According to r²SCAN, strontium magnesium iridium oxide (Sr2MgIrO6) in I4/m has a ΔE_f of -2.32 eV atom⁻¹.